Simulation summary

[r2SCAN+rVV10] HfO2 (amorphous), reaction Hf-O + H2 → Hf-H + H-O of one molecule with one Hf-O bond, at one 1.92 Å bond picked for a low transition state, with the attacked Hf bonded to 7 O, and the leaving O to 2 Hf at an angle of 113° to the bond, with the molecule beside it, before it reacts (remark: a learned potential made the glass): Bader charge on Hf at the site of attack = 2.59 e, Bader effective charge of the departing O atom = -1.23 e, Bader effective charge of the attacking H atom from the molecule = -0.02 e, net atomic charge of the transferred H from Bader analysis = 0.01 e